Compound & Space group & Case & Method & Remark & Result & observed \\
\hline
Cu2CdSiTeSe3 & Cm & - & HSE06 & - & theoretical Eg^dir 1.38 eV; bandgap calculated with spin–orbit coupling (SOC) 1.26 eV & - \\
Cr6GaGe & #200 & (211) facet & r²SCAN & - & E_vac − EF 4.09 eV & - \\
YC & P21/c & - & r²SCAN+rVV10 & - & V/N 17.1 Å³ per atom & - \\
Mn2Au3Sb3 & #185 & - & r²SCAN+rVV10 & - & V/N 22.7 Å³ per atom & - \\
La2SbO5 & #2 & - & r²SCAN+rVV10 & - & V/N 15.8 Å³ per atom & - \\
CrRuO5 & #62 & - & r²SCAN+rVV10 & - & density 4.34 g/cm³; energy relative to competing phases 29 meV/atom; cohesive energy 5.00 eV per atom; electronic DOS g(EF) 0.12 per eV per atom & - \\
BiAlRuTe5 & #62 & - & r²SCAN+rVV10 & - & formation energy -0.26 eV per atom & - \\
Ba2V3CrAs4 & P42/mcm & - & r²SCAN & - & bulk elastic modulus 58 GPa & - \\
ZrNbFe4Sn2 & #123 & (101) facet & r²SCAN+rVV10 & - & surface energy γ 2.07 J m-2 & - \\
Cs4NaPbNS3 & #2 & - & HSE06 & - & theoretical Eg 1.29 eV & - \\
Nb2Cr4C3 & #123 & - & r²SCAN & - & magnetic moment per atom 0.15 μB/atom & - \\
Mn3CoSi4 & #146 & - & r²SCAN & - & largest local moment 2.11 μ_B; saturation magnetization 0.79 T; magnitude of the spin polarisation P at the Fermi energy 58 %; magnetic energy difference ΔE = E_other − EFM (lowest-energy other order) 34.2 meV per magnetic atom & - \\
Lu4FeCo3C4 & #131 & - & r²SCAN & - & largest local moment 1.85 μ_B; saturation magnetization 0.00 T; magnitude of the spin polarisation P at the Fermi energy 0.00 %; magnetic energy difference ΔE = E_other − EFM (lowest-energy other order) -92 meV per magnetic atom & - \\
2H-tungsten diselenide & - & - & HSE06 & - & theoretical Eg 1.50 eV & band gap 1.2 eV (indirect) \\
Pd3Si & #63 & nonmagnetic calculation & r²SCAN & - & theoretical Eg 0.00 eV & - \\
Ba2Ru2ZnSb4 & #10 & - & r²SCAN & - & formation energy -0.59 eV per atom & - \\
LaOs3O9 & #165 & - & HSE06 & - & largest local moment 1.16 μ_B; saturation magnetization 0.00 T & - \\
monoclinic cupric oxide & #15 & - & HSE06 & - & formation energy -0.71 eV per atom & formation enthalpy -155 kJ/mol (monoclinic, 298 K) \\
TiNbFe4Sn2 & #123 & double counting: fixed, bands: pbesol, kelvin: 600 & PBEsol+DMFT at 600 K with a fixed double counting & - & magnetic-ion PDOS normalized to the total DOS at the poorer DMFT gap edge (0 when the gap is absent or determined by a wide band) 0.00 % & - \\
GdZrO4 & #55 & - & r²SCAN & - & formation energy -3.44 eV per atom & - \\
Li7O3 & #164 & - & r²SCAN & - & formation energy -1.77 eV per atom & - \\
NiAlBO4 & #62 & - & HSE06 & - & V/N 8.6 Å³ per atom & - \\
Sn3Se5 & #11 & - & r²SCAN+rVV10 & - & V/N 26.8 Å³ per atom & - \\
KBa3CrTiRu2O12 & #67 & - & r²SCAN & the magnetic order is undecided & largest local moment 2.15 μ_B; saturation magnetization 0.14 T; magnetic energy difference ΔE = E_other − EFM (lowest-energy other order) -243 meV per magnetic atom & - \\
TaCoB2 & #62 & - & r²SCAN & - & magnetic moment per atom 0.00 μB/atom & - \\
Be4MnO5 & #160 & - & r²SCAN+U & - & largest local moment 3.58 μ_B; saturation magnetization 0.00 T; magnetic energy difference ΔE = E_other − EFM (lowest-energy other order) -555 meV per magnetic atom & - \\
Ge3MoN4 & #5 & - & r²SCAN & - & magnetic moment per atom 0.00 μB/atom & - \\
Ir3Pt2P2 & #63 & - & r²SCAN+rVV10 & - & density 16.64 g/cm³; cohesive energy 6.30 eV per atom; electronic DOS g(EF) 0.449 per eV per atom & - \\
Sr4Be3Si20 & #223 & - & r²SCAN & - & formation energy -0.16 eV per atom & - \\
TlIn3S5 & #12 & - & r²SCAN & - & smallest principal value of the conduction-band effective mass tensor 0.36 mₑ; heaviest principal electron mass 5.85 mₑ; energy separation to the next conduction band at the CBM 0.60 eV; closest approach in energy of the next band to the lowest conduction band in the vicinity of the CBM 0.37 eV; energy separation between the CBM and the opposite-spin conduction band edge 0.00 eV; mh* along the lightest direction 1.04 mₑ & - \\
Hg2IF & P-421m & - & r²SCAN+rVV10 & - & formation energy -0.78 eV per atom & - \\
Co3O2(BO3) & #55 & - & r²SCAN+U & - & G-modulus 77 GPa; Young's modulus 204 GPa & - \\